* a single Co adatom on Si(100)-(2×1), with one F on each dimer atom, including any reaction with the surface: rev-vdW-DF2 (remark: the same calculation in r2SCAN+rVV10 missed its lab check; an atom lies within the surface; it reacts with the surface, and a lower structure may well be missing) adatom adsorption energy vs. free atom, sign chosen so that positive means bound 4.21 eV
* isolated Ir atom on bare Ge(100) with tilted surface dimers in p(2×2) order, including any reaction with the surface: HSE06+D3(BJ)//r2SCAN+rVV10 (remark: the same calculation in r2SCAN+rVV10 missed its lab check; it reacts with the surface, and a lower structure may well be missing) adatom adsorption energy vs. free atom, sign chosen so that positive means bound 5.19 eV
* a single Ta adatom on Ir(111), unreacted with the surface: r2SCAN+rVV10 (remark: this method missed its lab check) adatom adsorption energy vs. free atom, sign chosen so that positive means bound 8.33 eV
* single Co adatom on α-cristobalite SiO2(101) with 4.9 F per nm², unreacted with the surface: DFT-PBEsol (remark: the same calculation in r2SCAN+rVV10 missed its lab check) adatom adsorption energy vs. free atom, sign chosen so that positive means bound 0.16 eV